DFT results

According to r2SCAN+rVV10, by a search for non-collinear orders, Mn3N4 (P-3m1) has a total magnetic moment allowing for noncollinear order of 3.26 μB per formula unit.
At the r2SCAN+U level, Li8Mn3Hf4O15 (Cm) shows a crystal density of 6.06 g/cm³ and a ΔE vs. competing phases of 49 meV/atom.
According to r2SCAN+rVV10, Ni2Cu3Bi3 (P3) (remark: the magnetic order is undecided) has a maximum local moment m_max of 0.84 Bohr magnetons, a volume magnetization μ_0M of 0.10 T, a magnitude of the spin polarization at the Fermi level of 42 % and a magnetic energy difference ΔE = E_other − E_FM (lowest-energy other order) of 0.0 meV per magnetic atom.
According to r2SCAN+U, the (110) surface of TaMoO4 (P-421m) has a surface energy γ of 1.15 J/m^2.